Simulation summary

According to r2SCAN+rVV10, the (101) surface of LuHfH4 [P4/mmm] has an electron work function of 3.17 eV.